{"formula": "PbHgSTe", "sg": "Cm", "xc": "vdW-DF3-opt2", "volume [Å3/atom]": 28.8}
{"formula": "rhombohedral HgLi4N2", "sg": "R-3m, #166", "xc": "PBEsol+U", "volume [Å3/atom]": 10.9}